* NaCaBi (P4/nmm): r2SCAN+rVV10 formation enthalpy -0.7 eV/atom
* tetragonal Se2 Ta5 (#139): r2SCAN+rVV10 formation enthalpy -0.5 eV/atom
* hexagonal Pd5 Sc1 (#191): r²SCAN formation enthalpy -0.3 eV/atom
* rhombohedral Ba2 O6 Te1 Zn1 (#166): HSE06 formation enthalpy -2.0 eV/atom
* tetragonal B2 Fe1 Ir5 Mg2 (#127): r²SCAN formation enthalpy -0.5 eV/atom
* chalcopyrite copper gallium ditelluride: r²SCAN formation enthalpy -0.3 eV/atom [measured: formation enthalpy -168.2 kJ/mol]
* orthorhombic C1 Ga12 O12 Zr36 (#25), no spin: r²SCAN formation enthalpy -1.5 eV/atom
* hexagonal chromium gallium carbide (Cr2GaC) (#194): r²SCAN formation enthalpy -0.1 eV/atom
* rhombohedral Co2 Fe2 In1 (#166): r²SCAN formation enthalpy 0.0 eV/atom
* monoclinic Mg2 Mn1 O8 P2 (#14): r2SCAN+U formation enthalpy -2.8 eV/atom
* Y2Ir5B4 (Fmmm): r²SCAN formation enthalpy -0.8 eV/atom
* Nb7Al9 (P4/mmm): r²SCAN formation enthalpy -0.3 eV/atom